When a surface Hf atom (bonded to 6 O, and to O of the adsorbate; 1.1 Å below the adsorbate-free surface's top heavy atom) beside intact adsorbed EtOH on pristine (001) facet of m-HfO2 (surface coverage 0.95 nm⁻²) is calculated with HSE06 ΔSCF on r2SCAN+rVV10 geometries (remark: its lab check passed, but had no case like this; the surface is metastable, as it has a lower form; at best metastable, as a reacted form is lower; less sure for a transition metal in a compound), the EB(Hf 4f7/2) − EB(substrate Hf 4f7/2) is 0.13 eV.